Computed values

Within DFT-r2SCAN, As substituting for P in a sheet of GeP (1 in 18) is found to have a substitution energy of -0.04 eV. Within r²SCAN-L, orthorhombic Au13Cu3 in Amm2, No. 38 is found to have a DOS near EF (about ±0.4 eV) of 0.271 states/eV per atom. Within optB88-vdW, the (110) surface plane of orthorhombic FeIr2Rh in Pmm2, No. 25 (8.7 Å slab) (remark: not the ground state) is found to have a net magnetization of 0.65 Bohr magnetons per atom. The (110) surface of VMn5Ga4 in P4/mmm (8.0 Å film) was studied in DFT-PBEsol (remark: doubtful), where its surface formation energy equals 1.83 J/m2. The (11-20) surface plane of monoclinic RuCo2Ni2Al5 in Cm, No. 8 (4.1 Å slab) was studied in DFT-PBEsol, where its DOS near EF (about ±0.2 eV) equals 0.851 states/eV per atom, its DOS spin polarization near EF equals -6.02 % and its maximum site-projected spin moment equals 0.207 Bohr magnetons. Within DFT-PBEsol, monoclinic B5P2AsSb2 in C2, No. 5 is found to have a softest optical mode frequency at q = 0 (negative if unstable) of 162.7 cm-1. The (100) surface of CaNiAsN in P4/nmm (3.7 Å film) was studied in DFT-HSE06, where its calculated min. direct gap equals 0.580 eV. Within DFT-PBEsol, monoclinic Sr4Zn3SF13 in Pm, No. 6 (close dopant pair) is found to have a calculated largest gap near EF of 1.681 eV and a calculated highest occupied to lowest unoccupied eigenvalue gap of 1.681 eV.